Calculated properties

double perovskite MgLa2TiO6(0 1 0), 11.3 Å film
functional: DFT (LDA)
IP: 6.03 eV

SiGe in Imm2, (010) surface, 3.9 Å film, hydrogen-capped
functional: DFT-PBEsol
IP: 4.93 eV

Zn6As3BrCl2(10-10) in P31m, 18.5 Å film
functional: DFT-PBEsol
IP: 4.67 eV

BiSbTe3 in P2/m, 2D sheet, 2 layers
functional: PBE+D3(BJ)
IP: 4.80 eV

PbICl (lead chloroiodide), 2D sheet
functional: DFT-PBE
remark: doubtful
IP: 6.58 eV

wurtzite boron nitride(10-10), 6.6 Å film
functional: revPBE
IP: 5.56 eV

Al2NP(11-20) in P3m1, 3.5 Å film
functional: HSE06+D3(BJ)
IP: 6.38 eV

LiOH (anhydrous lithium hydroxide), 2D sheet
functional: SCAN
IP: 5.42 eV